Calculated properties

r2SCAN+DMFT at 600 K with a fixed double counting predicts that Mn$_{2}$FeCoNi$_{2}$ [P4mm] (double counting: fixed, kelvin: 600) has a smaller of the magnetic-ion shares of the valence and conduction band edge states in DMFT, taken as 0 when no gap exists or a wide band sets it of 0.00 %.